Crystal; Space group; Case; Functional; Remark; Result; experiment
MgSnO₂; P4mm; -; DFT (LDA); -; heat of formation -2.01 eV per atom; -
Cs2SnGeI6; P4/m; -3% uniaxial strain along [100], other dimensions held; DFT-PBEsol; -; "E_strain 3.586 meV/atom; longitudinal stress in uniaxial tension (+) or compression (−) -0.878 GPa"; -
Cd₃HgSTe₃; Pm; -; Stillinger-Weber (force field); -; lowest Γ-point phonon frequency excluding acoustic modes (imaginary reported as negative) 53.45 cm^-1; -
MnTaF6; P42/mcm; -; PBE+U; -; V/N 13.1 Å^3/atom; -
TiMoCoNi; F-43m; on the lattice of TiMoCoAl; DFT-PBE; -; "density of states within about 0.2 eV of the Fermi energy 1.292 states/eV per atom; average electron speed at the Fermi level 1.748 10⁵ m/s; spin polarization around the Fermi energy 38.57 %; maximum site-projected spin moment 0.439 μ_B; directionally averaged bare plasma frequency 3.496 eV; mean ρ0 × λ over crystal directions 9.370 10⁻¹⁶ Ω m²"; -
KBiAlTaO₆; P4mm; -; DFT-PBE; -; heat of formation -2.35 eV per atom; -
Ge; Ia-3; -; Tersoff (force field); without LO-TO splitting; highest phonon wavenumber at q = 0 (without LO–TO splitting) 300 cm^-1; Ge (diamond, Fd-3m): highest zone-centre phonon = 300.6 cm⁻¹ (Raman)
Mn₂NBr; P3m1; on the lattice of Co2NBr; AM05; -; calculated bandgap energy 0.00 eV; -
CdHgZn₂S₄; P3m1; -; DFT-PBE; doubtful; ε(0) 12.3; -
VNbSe₄; P6̄m2; -; PBE+D3(BJ); -; magnetization M 0.17 μ_B/atom; -
GeC₅; P3m1; -1.2% biaxial strain in the (0001) plane; GW (G0W0 from PBE); -; calculated smallest direct gap 3.463 eV; -
Nb₂RuCu; P4/mmm; -3% uniaxial strain along [001]; PET-OMat-S (machine-learned potential); -; V/N 15.7 Å^3/atom; -
CoPt₂NiAl₄; Pm; on the lattice of CoPt2NiSi4; DFT-PBE; -; "average nearest-neighbor distance 2.390 Å; average Al-site bond length (first coordination sphere) 2.503 Å"; -
HfZr₃Se₈; R3̄m; at 7.5 GPa; DFT-PBE; doubtful; density of states within about 0.4 eV of the Fermi energy 0.444 states/eV per atom; -
B₄N₃Sb; P6̄m2; -; PET-MAD-S 1.6+D3(BJ) (machine-learned potential); doubtful: it relaxed to a cell whose proportions differ from the given one's by over 8%; V/N 13.8 Å^3/atom; -
HfZr₃O₈; Pmm2; -; DFT (LDA); -; V/N 10.7 Å^3/atom; -